Computed values

HSE06 predicts that Hg$_4$MgTe$_8$Zn$_3$ [P3m1, No. 156] has a formation energy per atom of -0.48 eV atom⁻¹.